First-principles data

| Compound | Case | Method | Remark | E_rel (reference: AcB CbA stacking) [meV per unit cell] | Interlayer spacing d (between the facing atomic planes) [Å] |
|---|---|---|---|---|---|
| bilayer of ZrSSe (S-Zr-Se from the bottom) on ZrSSe (Se-Zr-S from the bottom) midway between AcB CbA and AcB AcB stacking | atomic planes listed from the bottom, A/B/C for anions and a/b/c for cations | rev-vdW-DF2 | not checked against measurements; sensitive to the choice of valence shells | -1.44 | 3.072 |